Computed values

Compound  Symmetry  Case  Theory  Remark  Result
tetragonal MoTaN  P4/nmm  point defect Co_Mo, substituted fraction x = 1/8  LDA  -  D(E) averaged from about 0.4 eV below to about 0.4 eV above E_F 0.409 states/eV per atom; spin polarization near the Fermi level 1.60 %; net spin magnetic moment per cell 1.73 μ_B; largest on-site spin moment 1.154 μ_B
orthorhombic ReTa3Se8  Imm2  point defect Re_Ta⁰ (site 2 of 2), cell size N_atoms = 24  optPBE-vdW  doubtful: the average over energy may be far from the value at the Fermi level itself, and can even change the other way  D(E) averaged from about 0.4 eV below to about 0.4 eV above E_F 0.184 states/eV per atom
monoclinic Zr2Hf2S7Te  Pm  -  HSE06+D3(BJ)  -  D(E) averaged from about 0.4 eV below to about 0.4 eV above E_F 0.073 states/eV per atom
rhombohedral Al3Ag4  R3  point defect Al_Ag⁰ (site 1 of 2), cell size N_atoms = 28  PBEsol  -  D(E) averaged from about 0.4 eV below to about 0.4 eV above E_F 0.327 states/eV per atom
triclinic Sn3In5Au4Pd2  P1  -  PBEsol  -  D(E) averaged from about 0.4 eV below to about 0.4 eV above E_F 0.363 states/eV per atom
rhombohedral Co3RuGe3Si  R3  point defect Ru_Ge⁰, cell size N_atoms = 32  vdW-DF2  -  D(E) averaged from about 0.4 eV below to about 0.4 eV above E_F 0.761 states/eV per atom; net spin magnetic moment per cell 0.002 μ_B; largest on-site spin moment 0.001 μ_B
tetragonal Ga3InPt4Y2  P-4m2  point defect V_Pt⁰ (site 3 of 3), cell size N_atoms = 30  TM  -  D(E) averaged from about 0.4 eV below to about 0.4 eV above E_F 0.498 states/eV per atom
orthorhombic BiAuCa  Cmc21  point defect V_Au⁰, cell size N_atoms = 24  HSEsol  doubtful: the average over energy may be far from the value at the Fermi level itself, and can even change the other way  D(E) averaged from about 0.4 eV below to about 0.4 eV above E_F 0.133 states/eV per atom
tetragonal ordered Ta7W0.5Mo0.5  P4/mmm  -  HSE06  -  D(E) averaged from about 0.4 eV below to about 0.4 eV above E_F 0.995 states/eV per atom
Zr8In2C3N3  P-3m1  neutral In vacancy, 48-atom cell  PBEsol  -  D(E) averaged from about 0.4 eV below to about 0.4 eV above E_F 0.348 states/eV per atom
Ca2Pt4Al3Si  P-4m2  -  r2SCAN+D3(BJ)-ATM  -  D(E) averaged from about 0.4 eV below to about 0.4 eV above E_F 0.446 states/eV per atom
Mg15Co  P-6m2  -  AM05  -  D(E) averaged from about 0.4 eV below to about 0.4 eV above E_F 0.534 states/eV per atom; spin polarization near the Fermi level -28.77 %; largest on-site spin moment 1.102 μ_B